At the r2SCAN meta-GGA level, Cu_Ti (12-fold site) in Ti5Te4 (space group I4/m) (1 in every 15 substituted) shows a density of electronic states g(E) within roughly 0.4 eV on either side of the Fermi level of 0.788 states/eV per atom.
At the DFT (PBEsol) level, Ni12AlAs3 (space group P4/mmm) shows a density of electronic states g(E) within roughly 0.4 eV on either side of the Fermi level of 0.766 states/eV per atom, a VRH shear modulus G of 85.29 GPa, a polycrystalline Young's modulus (Hill) of 225.3 GPa, a single-crystal elastic constant C11 of 301.8 GPa, a single-crystal elastic constant C12 of 163.5 GPa and a single-crystal elastic constant C13 of 165.6 GPa.
At the WC level, VPt3 (space group Pmmn) shows a density of electronic states g(E) within roughly 0.4 eV on either side of the Fermi level of 0.897 states/eV per atom.
At the r2SCAN+rVV10 level, Sc2Co2GeSi (space group P4mm) shows a density of electronic states g(E) within roughly 0.4 eV on either side of the Fermi level of 0.600 states/eV per atom.
According to r2SCAN+SOC, Li_Au in ZrAu (space group P4/mmm) (1 in every 16 substituted) has a density of electronic states g(E) within roughly 0.4 eV on either side of the Fermi level of 0.956 states/eV per atom.
At the HSE06 hybrid DFT level, neutral Va_Zn (site 1 of 2) in TiRh4Zn2Ge (space group P4/mmm) (32 atoms per supercell) shows a density of electronic states g(E) within roughly 0.4 eV on either side of the Fermi level of 0.174 states/eV per atom.
According to r2SCAN+SOC, neutral Va_Cu in Ta2CuAl5 (space group P4/mmm) (32 atoms per supercell) has a density of electronic states g(E) within roughly 0.4 eV on either side of the Fermi level of 0.510 states/eV per atom.
According to DFT (PBEsol), Ag substituting for Cd in RaCd2Sb2 (space group P-3m1) (1 in 12) has a density of electronic states g(E) within roughly 0.4 eV on either side of the Fermi level of 0.254 states/eV per atom.